Computed values

- cubic diamond (carbon), F interstitial, charge -1: r²SCAN (remark: rough, as an atom is too loosely held to be harmonic) on-site force constant of F along the softest direction 4.8 eV/Å², middle eigenvalue of the on-site force-constant matrix of F 4.8 eV/Å², on-site force constant of F along the stiffest direction 83.9 eV/Å²